Calculations on the reaction HCl(g) → HCl(surface, split or whole) on initially bare a-HfO<sub>2</sub> with 0.8 HCl adsorbed per nm² (A = 1.20 nm² per surface cell) with r2SCAN+rVV10 (remark: not checked against measurements; one patch of a glass that a learned potential made) yield an average reaction energy from zero to this coverage of -2.74 eV. With HSE06//r2SCAN+rVV10, we obtain for the reaction F(g) → F(surface) on bare buckled-dimer Si(100), p(2×2) cell, following fluorine adsorption to 3.4 × 10¹⁴ cm⁻² (A = 1.18 nm² per surface cell) (remark: r2SCAN+rVV10 missed its lab check on metals) an average reaction energy from zero to this coverage of -5.55 eV.